First-principles data

Crystal; Space group; System; Method; Remark; Result
triclinic Po3SeS5; P1, triclinic; -; PET-MAD-S 1.6+D3(BJ) (machine-learned potential); -; "vt (polycrystal) 1.475 km s⁻¹; ΘD (elastic) 162.7 K"
tetragonal WRuNi2; I-4m2, tetragonal; -; HISS; -; incompressibility 315 GPa
orthorhombic Ba2Au2Zn; Immm, orthorhombic; -; PET-OMat-S (machine-learned potential); without LO-TO splitting; highest phonon wavenumber at q = 0 (without LO–TO splitting) 158 cm^-1
trigonal Ca3N2; P-3m1, trigonal; biaxially strained by -1.2% in the (10-10) plane; DFT-PBEsol; -; mean atomic volume 16.7 Å^3/atom
trigonal Lu3AsS2; P-3m1, trigonal; -; LDA+SOC; -; theoretical bandgap energy 0.00 eV
Hf2Te2Se5S3; P1; -; rVV10; -; incompressibility 34 GPa
rhombohedral CaNi4O8; R-3m, rhombohedral; [0001] axis strained uniaxially by -0.5%; v2-sregTM; -; net spin moment 0.15 μB per atom
monoclinic Au2N2C2SO; Pm, monoclinic; under biaxial strain of +3% in the (001) plane, other dimensions fixed; r²SCAN+D3(BJ); -; "energy difference ΔE with respect to the unstrained lattice 2.841 meV atom⁻¹; average of the two in-plane principal stresses (tension taken as positive) 0.786 GPa"
monoclinic Pt2P3N; P2_1, monoclinic; -; hybrid DFT (HSE06); -; theoretical minimum direct band gap 1.331 eV
tetragonal Fe2CoGe; P4/mmm, tetragonal; -; optB88-vdW; -; theoretical bandgap energy 0.00 eV
monoclinic PtMnSe4; P2/m, monoclinic; -; rVV10; not the ground state; net spin moment 0.47 μB per atom
orthorhombic Hf2N2Se; Immm, orthorhombic; -; WC; doubtful; conduction-band effective mass 0.41 m_e
MgVBr4; P2/m; -; rVV10; -; "highest Gamma-point phonon wavenumber of the calculated cell 271.0 cm^-1; maximum local spin moment 2.655 μB"
tetragonal Ti3NbN4; I4/mmm, tetragonal; -; DFT-PBEsol; without LO-TO splitting; highest phonon wavenumber at q = 0 (without LO–TO splitting) 595 cm^-1
triclinic BaSrN2Cl; P-1, triclinic; -; hybrid DFT (HSE06); doubtful: a missing or small moment may come from starting with too little spin, or none; theoretical bandgap energy 0.00 eV
ZnCd2HgS4; P-42m; -; hybrid DFT (HSE06); -; "calculated density 5.333 g/cc; mean NN distance 2.438 Å; lattice parameter along the a axis 5.779 Å; lattice parameter c 5.772 Å; mean separation ⟨d⟩ between cadmium and its 4 closest neighbors 2.542 Å; mean separation ⟨d⟩ between zinc and its 4 closest neighbors 2.372 Å"
hexagonal Ti3ZnN2; P6_3/mmc, hexagonal; -; PET-MAD-S 1.6 (machine-learned potential); -; E_form -1.45 eV atom⁻¹
tetragonal ordered Sr0.5Ca0.5S; P4/mmm, tetragonal; biaxially strained by -1.5% in the (001) plane; r²SCANh; -; theoretical minimum direct band gap 3.411 eV
trigonal Ca3NbSn2O9; P-3m1, trigonal; -; MACE-MPA-0 (machine-learned potential); -; E_form -2.42 eV atom⁻¹
tetragonal RuIn2; P4/mmm, tetragonal; -; rSCAN; -; mean atomic volume 21.1 Å^3/atom
tetragonal MgCuZn2Se4; I-42m, tetragonal; -; HISS; -; density of states within about 0.4 eV of the Fermi energy 0.461 states/eV per atom
cubic ordered Ba0.5Sr0.5Si2; F-43m, cubic; -; hybrid DFT (HSE06); -; mean atomic volume 24.3 Å^3/atom
cubic TaTiFe4; F-43m, cubic; with the lattice vectors of HfTiFe4; DFT (LDA); -; net spin moment 0.96 μB per atom
HfZrRh4; F-43m; -; hybrid DFT (HSE06); -; density of states within about 0.2 eV of the Fermi energy 0.816 states/eV per atom
rhombohedral Ba2SrMn2O8; R-3m, rhombohedral; -; hybrid DFT (HSE06); -; E_form -2.19 eV atom⁻¹
rhombohedral KInC2O6; R-3, rhombohedral; -; DFT (r2SCAN); -; mean atomic volume 13.2 Å^3/atom
tetragonal ordered ZrTe0.75Se0.25; I4mm, tetragonal; -; rVV10; -; "density of states within about 0.4 eV of the Fermi energy 0.649 states/eV per atom; Voigt–Reuss–Hill shear modulus 32.33 GPa; Young's modulus (Voigt–Reuss–Hill average) 79.06 GPa; highest Gamma-point phonon wavenumber of the calculated cell 203.8 cm^-1; mixing energy relative to ZrTe and ZrSe in the P4/nmm structure 12.76 meV atom⁻¹; Poisson's ratio (Hill) 0.223"
cubic CdHe2HfF6; Fm-3m, cubic; -; hybrid DFT (HSE06); -; "theoretical minimum direct band gap 8.836 eV; Voigt–Reuss–Hill shear modulus 23.76 GPa; Young's modulus (Voigt–Reuss–Hill average) 64.07 GPa; single-crystal elastic constant C11 154.8 GPa; single-crystal elastic constant C12 28.15 GPa; single-crystal elastic constant C44 10.56 GPa"
tetragonal SrMoF6; I4/m, tetragonal; -; DFT (r2SCAN); -; "lattice parameter along the a axis 6.174 Å; lattice parameter c 8.736 Å; calculated density 2.967 g/cc; mean NN distance 2.011 Å; minimum first-shell coordination distance d_min of Sr 2.400 Å; longest Sr bond length in the first coordination shell 2.431 Å"
Si3Ge5; R3m; -; DFT-PBEsol; -; mean atomic volume 21.7 Å^3/atom
cubic TiMnIrSn; F-43m, cubic; -; DFT (LDA); -; "Voigt–Reuss–Hill shear modulus 102.7 GPa; Young's modulus (Voigt–Reuss–Hill average) 269.1 GPa; single-crystal elastic constant C11 362.4 GPa; single-crystal elastic constant C12 173.3 GPa; single-crystal elastic constant C44 108.5 GPa; Poisson's ratio (Hill) 0.310"
tetragonal CuGa2AsSe2; I-4m2, tetragonal; -; LDA+U; -; mean atomic volume 21.3 Å^3/atom